Computed values

Formula	Symmetry	Theory	Calculated band gap [eV]
Ba4SbP	P4/mmm	HSE06	0.0